r2SCAN+rVV10 run on Si(100)-(2×1) passivated with one H per dimer atom (two per dimer), etch step (*Ge)(*Si)(*SiH)SiF + HF(g) + H2O(g) → (*Ge)(*Si)SiF2 + *SiH2 + H2O(g) (HF breaking the Si-Si dimer bond, with H2O as the proton's relay; Ge in place of one of the site's Si neighbours), surface unit cell of 1.18 nm² finished: Si-F distance of the newly formed bond in the product = 1.60 Å, Si-H distance of the newly formed bond in the product = 1.48 Å
r2SCAN+rVV10 run on a-SiO2, surface OH number density = 4.1 per nm², etch step (*O)3Si(OH) + HF(g) → (*O)2SiF(OH) + *OH (HF breaking the Si-O back bond), site with one Si atom initially bonded to four O atoms (1.60, 1.63, 1.64, 1.64 Å), 1.45 nm² surface cell (remark: one patch of a glass that a learned potential made; one site of one small amorphous model; the surface is metastable, as it has a lower form) finished: Si-F distance of the newly formed bond in the product = 1.58 Å, O-H distance of the newly formed bond in the product = 0.96 Å
r2SCAN+rVV10 run on β-Si3N4(0001) with 6.0 × 10^14 cm⁻² NH2 and 6.0 × 10^14 cm⁻² NH, etch step (*N)2SiF2 + F2(g) → (*N)SiF3 + *NF (F2 breaking the Si-N back bond; once the site has reacted with 1 HF; the site also has a dative bond to *NH2), surface unit cell of 1.50 nm² finished: Si-F distance of the newly formed bond in the product = 1.66 Å, N-F distance of the newly formed bond in the product = 1.50 Å
r2SCAN+rVV10 run on 2×1-reconstructed Si0.5Ge0.5(100) surface, one F per dimer atom, etch step F(g) → F (on the site's own Si), with the surface's Si-Si parted (the first reaction of F• near the Si-Ge back bond of (*Ge)(*Si)SiF2; once the site has reacted with 1 F2), Si centre initially coordinated by F at 1.59 and 1.59 Å, Si at 2.34 Å and Ge at 2.38 Å, 1.22 nm² supercell (remark: one random arrangement of the alloy) finished: Si-F distance of the newly formed bond in the product = 1.58 Å